First-principles data

* (001)-oriented polar orthorhombic Hf₀.₅Zr₀.₅O₂ film (space group Pca2_1) between two short-circuited RuAl(110) electrodes, 8 cation planes thick, ordered alloy, CsCl-type RuAl strained to fit the film, abrupt single-domain model, polarization counted from cubic fluorite, with 1/2 O added and 1/2 H added for each outermost cation at its top interface, polarized toward the top interface, at the interface that the polarization points toward: r2SCAN+rVV10 (remark: not checked against measurements) surface density of contacts between the film's O and the electrode's Ru 8.8 per nm², shortest contact distance between film O and electrode Ru atoms 2.11 Å, mean contact distance d(O_film–Ru_electrode) 2.26 Å, surface density of contacts between the film's Zr and the electrode's Ru 7.6 per nm², shortest contact distance between film Zr and electrode Ru atoms 2.84 Å, mean contact distance d(Zr_film–Ru_electrode) 3.25 Å